Simulation summary

Crystal; Symmetry; Case; Functional; Valence band maximum below the vacuum level [eV]
CdZn4Te5; P3m1; (11-20) slab; r²SCAN+rVV10; 5.5
Cs2Mg3SnP4; Ibam; (001) slab; r2SCAN; 2.3
Ga4SnAs2Te; I-42m; (103) slab; r²SCAN+rVV10; 4.8
Ca2Mn3O8; C2/m; (31-1) slab; r2SCAN; 5.8